DFT results

When Ta_Hf (15-fold site) in Hf5AlSn2 in C2/c, no. 15 (1-in-20 replacement) is calculated with r2SCAN, the DOS within ~0.4 eV of EF is 0.723 states/eV per atom.
When a neutral Sn vacancy in HfSnO4 in I-4m2 (30-atom cell, from the pure elements) is calculated with HSE06 (remark: doubtful: it includes the strain energy of another functional's geometry), the defect formation energy is 12.19 eV.
We ran vdW-DF2 on Ni substituting for Fe (next to 6 Al and 2 Ga) in Fe4GaAl3 in Pmmm (1 in 16) and found that its DOS within ~0.4 eV of EF is 1.070 states/eV per atom, its spin polarisation near the Fermi level is -43.61 %, its net μ_spin per cell is 7.634 μB and its max. atomic spin moment ms is 0.896 μB.
We ran r2SCAN on Al_Ge in Mn2CoGe in F-43m, no. 216 (1-in-8 replacement) (remark: doubtful: the run may have ended in a false, metastable or unconverged electronic or spin state) and found that its cell length a is 5.948 angstrom, its avg. dopant–NN distance (8 neighbors) is 2.589 angstrom and its volume change per atom is -0.057 %.